Computed values

Calculations on Na$_{2}$Mg$_{2}$(SO$_{4}$)$_{3}$ [C2/c] with DFT (r2SCAN) yield a mean Bader basin volume (Na) of 8.6 Å³, a mean Bader basin volume (Mg) of 4.7 Å³, a mean Bader basin volume (S) of 3.4 Å³ and a mean Bader basin volume (O) of 16.2 Å³.

Calculations on Ag$_{2}$FeGeSe$_{4}$ [Pmn2$_{1}$] with DFT (r2SCAN) yield a mean Bader basin volume (Ag) of 23.4 Å³, a mean Bader basin volume (Fe) of 14.7 Å³, a mean Bader basin volume (Ge) of 16.5 Å³ and a mean Bader basin volume (Se) of 30.0 Å³.

With r2SCAN + spin-orbit coupling, we obtain for magnesium chloroaluminate [C2/c] a r2SCAN gap with the coupling of 5.94 eV.

Calculations on Fr$_{2}$MoCl$_{6}$ [Fm$\bar{3}$m] with hybrid DFT (HSE06) yield a calculated band gap of 1.53 eV.